Task: estimate the HSE06 result for a (11-20)-oriented surface of hexagonal ZnS (3.8 Å thick layer).
Answer: calculated minimum vertical band gap 4.319 eV
In the lab, bulk ZnS (2H, P63mc) shows a band gap of 3.91 eV (2 K, gap at Gamma).

Q: What does PBEsol give for VTaO4 [#119]?
A: The formation energy is -2.6 eV atom⁻¹.

Task: estimate the PBEsol result for a neutral Zr vacancy (V_Zr) in HfZrN2 [#187] (simulation box of 36 atoms).
Answer: DOS near EF (about ±0.4 eV) 0.261 states/eV per atom

Q: What does PBEsol give for Hf2SnSiO8 [#71]?
A: The reciprocal of the direction-averaged inverse hole effective mass is 1.625 m_0.